Computed values

a 6-atom Au cluster on β-Si3N4(10-10) with 4.5 NH2 and 4.5 NH per nm², lowest form found, unreacted with the surface by HSE06+D3(BJ)//r2SCAN+rVV10 (remark: the same calculation in r2SCAN+rVV10 missed its lab check; may include a change of the surface itself) -> binding energy per atom against isolated adatoms (positive if bound) 1.38 eV
Mg_5 supported on Si(100)(2×1)-H, two H per dimer (one on each dimer atom), lowest-energy structure found, unreacted with the surface by DFT-PBEsol (remark: the same calculation in r2SCAN+rVV10 missed its lab check; a lower flat form between the capping groups may have been missed; the intact adatom is only metastable; a larger cell may hold a lower, longer shape; rests on an intact structure that is metastable against reacting with the surface; a cluster changed between flat and heaped in this method; the flat form isn't level) -> binding energy per atom against isolated adatoms (positive if bound) 0.27 eV, energy to detach one atom as an isolated adatom 0.11 eV